First-principles data

A surface O atom (bonded to H and Si, and to Hf of the adsorbate; level with the adsorbate-free surface's top heavy atom) beside the adsorbed product of the step O-HfCl3* + HCOOH → O-HfCl2(O2CH)* + HCl (earlier: HfCl4 binds at O-H and loses Cl as HCl) on α-cristobalite SiO2(101) with 4.9 single silanols per nm² (coverage 0.61 per nm²) was studied in r2SCAN ΔSCF on r2SCAN+rVV10 geometries (remark: its lab check passed, but had no case like this; the product may have lower forms), where its BE(O 1s) relative to E$_{vac}$ of the surface prior to adsorption (single-line experimental calibration) equals 539.58 eV, its O 1s core-level shift with respect to the substrate line equals 1.61 eV, its initial-state contribution to the O 1s core-level shift relative to the substrate peak equals 1.43 eV and its relaxation contribution to the O 1s chemical shift with respect to the substrate peak equals 0.18 eV.